Computed values

Calculations on tungsten ditelluride (WTe2) in P-6m2, No. 187 with HISS+SOC yield a computed E_g (direct) of 1.018 eV. Calculations on a nanosheet of aluminum oxychloride (AlOCl) in Pca21, No. 29 (layer count 2) with r2SCAN+D3(BJ) yield a computed E_g (direct) of 4.950 eV. Calculations on AuScCaTe3 in P21/m, No. 11 with HISS yield a computed E_g (direct) of 0.590 eV and a hole conductivity effective mass (directional harmonic mean) of 0.207 m_e. Calculations on a (110) surface slab of AgBSe2 (around 8 Å in thickness, indices relative to the ordered structure's axes, outermost Se exchanged for S) with HSE06 yield a computed E_g (direct) of 2.724 eV. With HSE06+D3(BJ), we obtain for a nanosheet of Sn4GeSSe9 in Cm, No. 8 (1 ML) a computed E_g (direct) of 1.179 eV. With HSEsol+SOC, we obtain for the (110) surface of AlCo2Ta2Sb in I-42d, No. 122 (thickness t = 10.2 Å) (remark: doubtful: the gap is so narrow that the bands may be crossed or inverted) a computed E_g (direct) of 0.178 eV. With HSE06, we obtain for a (010) surface slab of copper indium sulfide (CuInS2) (around 8 Å in thickness, indices relative to the ordered structure's axes, outermost S exchanged for O) a computed E_g (direct) of 1.476 eV. With HSE12s, we obtain for Na2KP in Fm-3m, No. 225 a computed E_g (direct) of 1.679 eV and a hole conductivity effective mass (directional harmonic mean) of 0.390 m_e.